Computed values

rev-vdW-DF2 predicts that ZrF4* + AlCl2* → AlCl2F* + ZrF3* over Al-terminated ZrAl3(110) in the D0_23 structure has a d_TS(Zr-F), breaking bond of 2.63 Å, a d_TS(F-Al), forming bond of 2.08 Å, a ν_imag of the transition state (magnitude, slab frozen) of 111 cm-1, a net Bader charge of the adsorbate at the transition state of -1.88 e and a change in forward activation energy on including zero-point energy of -0.02 eV.